Q: What does HSE06+BSE give for Bi$_{2}$CsF$_{7}$ (Cmmm) (P = 5 GPa)?
A: The binding energy of the lowest direct exciton is 1.053 eV, the energy of the lowest bright exciton is 3.951 eV and the refractive index at 589 nm with excitons is 1.917.